Simulation summary

ZnGaInO4 (space group P2/m), (V_O–Si_Ga) defect complex, Ga and Zn ordered in rows, charge +1, C1 but nearly Cs symmetry, local vibrational mode: the 4th highest of 4, mostly of atoms other than the defect's Si by DFT-r2SCAN (remark: its lab check passed, but had no case like this) => harm. freq. 814 cm^-1, harmonic frequency with the defect's ²⁸Si replaced by ³⁰Si 812 cm^-1
gaseous WSF2⁺, doublet, cation of: difluorosulfidotungsten by ωB97X-D3(BJ) => mode 1 harmonic frequency (6 modes sorted low to high) 67 cm^-1, mode 2 harmonic frequency (6 modes sorted low to high) 199 cm^-1, mode 3 harmonic frequency (6 modes sorted low to high) 210 cm^-1, mode 4 harmonic frequency (6 modes sorted low to high) 642 cm^-1, mode 5 harmonic frequency (6 modes sorted low to high) 773 cm^-1, mode 6 harmonic frequency (6 modes sorted low to high) 786 cm^-1
gaseous C2F2⁻, doublet, anion of: difluoroacetylene by ωB97X-D3(BJ) => mode 1 harmonic frequency (6 modes sorted low to high) 271 cm^-1, mode 2 harmonic frequency (6 modes sorted low to high) 288 cm^-1, mode 3 harmonic frequency (6 modes sorted low to high) 536 cm^-1, mode 4 harmonic frequency (6 modes sorted low to high) 941 cm^-1, mode 5 harmonic frequency (6 modes sorted low to high) 1000 cm^-1, mode 6 harmonic frequency (6 modes sorted low to high) 1582 cm^-1
zincblende InP (space group F-43m), point defect H_i, charge +1, C3v symmetry, local vibrational mode: the 2nd highest of 4 found about its light atoms, a bend or wag of H across its bond to P, 2-fold degenerate by RPBE at r²SCAN's lattice (remark: further local modes may be missing) => harmonic frequency calculated in the 64-atom host supercell with one k-point 425 cm^-1
α-cristobalite SiO2(101) with 4.9 single silanols per nm², band of the Si-O stretch of OH bonded to Hf and Si (mixed with the motion of the slab's own bonds; one mode per cell) at the reacting site after the step Hf-O-H* + ZrCl4 → Hf-O-ZrCl3* + HCl (earlier: HfCl4 binds at O-H and loses Cl as HCl, then H2O replaces the grafted group's Cl with OH, releasing HCl (three times)), 1.6 nm² cell by rev-vdW-DF2 (remark: such values missed their lab check in r2SCAN+rVV10; the product may have lower forms; less sure, as it couples to atoms that were held) => harm. freq. 787 cm^-1
gaseous NbO(OH), name: hydroxooxoniobium by ωB97X-D3(BJ) => mode 1 harmonic frequency (6 modes sorted low to high) 190 cm^-1, mode 2 harmonic frequency (6 modes sorted low to high) 333 cm^-1, mode 3 harmonic frequency (6 modes sorted low to high) 497 cm^-1, mode 4 harmonic frequency (6 modes sorted low to high) 695 cm^-1, mode 5 harmonic frequency (6 modes sorted low to high) 1034 cm^-1, mode 6 harmonic frequency (6 modes sorted low to high) 3961 cm^-1
otherwise H-covered Si(001)-2×1, band of the symmetric B-H stretch of BH2 bonded to Ge and Si (one mode per cell) at the reacting site after the step BH3(g) → BH2* + H* (at the two atoms of one dimer (bare Si and bare Ge)), 2.4 nm² cell by r²SCAN+rVV10 (remark: the product may have lower forms) => harm. freq. 2473 cm^-1, ν_anh (Morse estimate) 2370 cm^-1, harmonic wavenumber with deuterium substituted for hydrogen 1787 cm^-1
4H-SiC (space group P63mc), Al on Si's site next to interstitial H, 4H polytype, charge 0, Cs symmetry, local vibrational mode: the 2nd highest of 4, a bend or wag of H across its bond to C by RPBE at r²SCAN's lattice => harm. freq. 1381 cm^-1